Calculated properties

Crystal; Case; Theory; Remark; Peak interlayer shear stress [MPa]
AP-stacked bilayer HfS2 along the sliding path from AbC AcB to AbC BaC; 2 GPa out-of-plane compression, bottom-to-top site notation, anions capitalized; optB86b-vdW; not checked against measurements; 477